{"formula": "Li2RuP2", "sg": "P4/mbm, no. 127", "xc": "r²SCAN", "remark": "the magnetic order is undecided", "largest local moment [μ_B]": 0.19, "magnetization [T]": 0.00, "magnitude of the spin polarisation P at the Fermi energy [%]": 0.0, "energetic preference for ferromagnetism over the lowest-lying alternative ordering [meV per magnetic atom]": -2}
{"formula": "CaPrCo2O6", "sg": "R32, no. 155", "xc": "r²SCAN", "remark": "4f moments left out", "largest local moment [μ_B]": 2.71, "magnetization [T]": 0.54, "energetic preference for ferromagnetism over the lowest-lying alternative ordering [meV per magnetic atom]": 21}
{"formula": "ThMoB4", "sg": "Cmmm, no. 65", "xc": "r²SCAN", "remark": "the magnetic order is undecided", "largest local moment [μ_B]": 0.21, "magnetization [T]": 0.06, "magnitude of the spin polarisation P at the Fermi energy [%]": 15, "energetic preference for ferromagnetism over the lowest-lying alternative ordering [meV per magnetic atom]": -1}
{"formula": "Li2La3O6", "sg": "Fmmm, no. 69", "xc": "r²SCAN", "remark": "the magnetic order is undecided", "largest local moment [μ_B]": 0.23, "magnetization [T]": 0.00, "magnitude of the spin polarisation P at the Fermi energy [%]": 0.0, "energetic preference for ferromagnetism over the lowest-lying alternative ordering [meV per magnetic atom]": -2}